alpha-alumina in R-3c, rhombohedral, Ca atom occupying an Al lattice site complexed with an O vacancy, charge -1, atom: Al with 5 O at 1.85 to 2.02 Å, 1.8 Å from the defect by HSE06 ΔSCF on r2SCAN geometries (remark: such values missed their lab check, which had only other elements) -> Al 2p binding energy shift with respect to the pristine bulk -1.25 eV